Simulation summary

| formula | symmetry | method | remark | formation energy [eV per atom] |
|---|---|---|---|---|
| Pt3Tl | Pm-3m, #221 | DFT-HSE06 | - | -0.16 |
| TlCuAgInCl6 | R3, #146 | PET-OMat-S (machine-learned potential) | - | -0.99 |
| GeV3C3Sn | Amm2, #38 | DFT-HSE06 | - | 0.40 |
| Ca2Pd3Cu | R-3m, #166 | DFT-HSE06 | - | -0.70 |
| Mg2Zn4Se3Te3 | P3m1, #156 | PET-OMAD-S (machine-learned potential) | - | -0.66 |
| Sr2OTe | P4/nmm | DFT-r2SCAN | - | -2.52 |
| CdZr2Au3 | P4/mmm, #123 | DFT-r2SCAN | - | -0.47 |
| W4Ru | I4/m, #87 | DFT (LDA) | doubtful: it includes the strain energy of another functional's geometry | 0.15 |
| CrPb2 | P6222, #180 | DFT-HSE06 | not the ground state | 0.21 |
| TiWGe | P-62m, #189 | DFT-r2SCAN | - | -0.28 |
| Ni6GaAs | P4/mmm | rev-vdW-DF2 | - | -0.26 |
| Cd2Mg3ZnS6 | Cm, #8 | DFT-PBEsol | - | -1.06 |